DFT results

transition-state theory on r2SCAN+rVV10 gives the etch step (*N)3Si(OH) + H2O(g) + H2O(g) → (*N)2Si(OH)2 + *NH + H2O(g) (H2O breaking the Si-N back bond, with a second H2O as the proton's relay) on Si₃N₄ (amorphous, surface NH₂: 4.3 nm⁻², surface NH: 4.3 nm⁻²) (at the Si atom initially bonded to one O (1.65 Å) and three N (1.73, 1.78, 1.79 Å), 1.78 Å bond cleaved, 1.16 nm² surface cell) (remark: this method missed its lab check on barriers; a higher saddle may lie on the way; its edge-sharing tetrahedra may be unusually reactive; one patch of a glass that a learned potential made; one site of one small amorphous model; the surface is metastable, as it has a lower form) a log10 of the rate constant in s⁻¹ for reaction from the adsorbed state at 25 °C of -13.8, a log10 of the rate constant in s⁻¹ for reaction from the adsorbed state at 250 °C of -3.0 and a log10 of the rate constant in s⁻¹ for reaction from the adsorbed state at 600 °C of 2.7.
transition-state theory on RPBE//r2SCAN+rVV10 predicts that the reaction O-Ga(NMe2)2* + H2O → O-Ga(NMe2)(OH)* + HNMe2 (co-reactant's ligand exchange; following O-H* + Ga(NMe2)3 → O-Ga(NMe2)2* + HNMe2; the grafted Ga is bonded to one O and one OH of the surface) on α-cristobalite SiO₂(101) surface with 4.9 single silanol groups/nm² (periodic cell with a 1.63 nm² cross section) (remark: r2SCAN+rVV10 missed its lab check on barriers; a barrierless path may exist) has a log10 of the rate constant (s⁻¹) for reaction from the adsorbed state at 100 °C of 11.6, a log10 of the rate constant (s⁻¹) for reaction from the adsorbed state at 200 °C of 11.8, a log10 of the rate constant (s⁻¹) for reaction from the adsorbed state at 300 °C of 12.0 and a log10 of the rate constant (s⁻¹) for reaction from the adsorbed state at 400 °C of 12.1.